Computed values

## CaMn₂O₄ (P1̄)
r2SCAN+U results
electron mass (at 9° from [1−10]): 0.70 m_e
electron mass (at 7° from c): 2.4 m_e
electron mass (at 30° from [11−1]): 9.5 m_e

## C₁₆H₂₂N₂ (P1̄)
r2SCAN with spin–orbit coupling results
valence spin splitting: 0.00 meV
valence spin splitting coefficient α: 0.00 eV Å
conduction spin splitting: 0.00 meV
conduction spin splitting coefficient α: 0.00 eV Å

## Zr₂W₂C₃ (C2/m)
DFT (r2SCAN) results
shear modulus: 129 GPa
Young's modulus: 328 GPa
Poisson ratio: 0.27
density: 10.6 g/cm³
hydrostatic bulk modulus: 229 GPa
universal anisotropy index: 0.73

## La₄CuO₇ (C2/m)
DFT (r2SCAN) results
bulk modulus: 128 GPa

## BiCo₂BP₂O₁₀ (P2₁/m)
hybrid DFT (HSE06) results
sizes of the largest moments within atomic spheres (Co): 2.65 μB

## TeSO₄ (C2/c)
r2SCAN+rVV10 shifted to the HSE06 gap results
refractive index at 589 nm (along b): 1.67
refractive index at 589 nm (at 15° from a): 1.85
refractive index at 589 nm (at 39° from c): 2.00

## Ba₂PmPaAs₄ (P2/m)
r2SCAN+rVV10 results
remark: 4f levels left out
calculated band gap: 0.23 eV

## ZrCuP (P4/nmm)
DFT (r2SCAN) results
absorption of a small sphere in water (400 to 700 nm): 14 μm²/μm³
absorption of a small sphere in water (700 to 1350 nm): 5.3 μm²/μm³

## Ta₄Rh₃Pd₉ (P6̄m2)
DFT (r2SCAN) results
volume: 15.1 Å³/atom

## La₃Al₂Sn₄ (C2/m)
DFT (r2SCAN) results
interband ε2 (0.5 eV): 64
interband ε2 (0.75 eV): 44
interband ε2 (1 eV): 33
interband ε2 (1.25 eV): 29
interband ε2 (1.5 eV): 29
interband ε2 (2 eV): 19

## Co₄Ga (I4/m)
DFT (r2SCAN) results
log moment slope with log volume: 0.50
hydrostatic bulk modulus: 184 GPa

## InTi₂F₈ (Immm)
r2SCAN+U results
site moments (Ti): 0.35 μB

## CaLa₂RuC₄ (C2/m)
DFT (r2SCAN) results
elastic constant (C46): 10.2 GPa

## K₂HgO₂ (I4/mmm)
r2SCAN shifted to the HSE06 gap results
onset of direct absorption at 1 per μm: 4.14 eV
calculated onset above band gap: 0.72 eV
onset of direct absorption at 10 per μm: 4.20 eV
direct absorption at 589 nm: 0.00 per μm
efficiency of an ideal solar cell 0.5 μm thick by direct absorption: 0.0 %

## Cs3CuCd2F9 (C2/m)
r2SCAN+U results
calculated least direct gap: 2.79 eV

## K₂Mg₃S₄ (P2/c)
r2SCAN+rVV10 results
mean electron effective mass: 0.32 m_e

## KMnFe2Br8 (P1)
hybrid DFT (HSE06) results
sizes of the largest moments within atomic spheres (Mn): 4.47 μB
sizes of the largest moments within atomic spheres (Fe): 3.90 μB
sizes of the largest moments within atomic spheres (Br): 0.16 μB

## Y₂Ni₃PdP₄ (P4̄m2)
DFT (r2SCAN) results
reflectance (450 nm): 50 %
reflectance (550 nm): 48 %
reflectance (633 nm): 49 %
reflectance (650 nm): 50 %

## chalcopyrite-type CuPN₂
r2SCAN with spin–orbit coupling results
valence spin splitting: 4 meV
conduction spin splitting: 0.00 meV
conduction spin splitting coefficient α: 0.08 eV Å

## MgMn₄S₈ (F4̄3m)
DFT (r2SCAN) results
mean Bader basin volume (Mg): 6.2 Å³
mean Bader basin volume (Mn): 9.6 Å³
mean Bader basin volume (S): 25.9 Å³

## Y₂CuB₂ (Cmmm)
DFT (r2SCAN) results
volume: 16.1 Å³/atom

## CuGa₃P₂Se₂ (P4̄m2)
DFT (r2SCAN) results
electron density of states mass: 0.14 m_e
effective density of conduction states at 300 K: 1.3e+18 per cm³
distance to the next conduction band: 0.33 eV
hole mass: 0.70 m_e
hole density of states mass: 1.7 m_e
effective density of valence states at 300 K: 5.7e+19 per cm³

## MgNi₁₀P₃ (Fm3̄m)
DFT (r2SCAN) results
mean Bader charge (Mg): 1.61 e
mean Bader charge (Ni): -0.04 e
mean Bader charge (P): -0.39 e

## ScZrAg₄ (P4/mmm)
DFT (r2SCAN) results
field gradient Vzz (Sc): 0.83 ×10²¹ V/m²
field gradient's asymmetry (Sc): 0.00
quadrupole coupling size (Sc): 4.40 MHz
highest NQR line (Sc): 0.943 MHz
field gradient Vzz (Zr): 3.37 ×10²¹ V/m²
field gradient's asymmetry (Zr): 0.00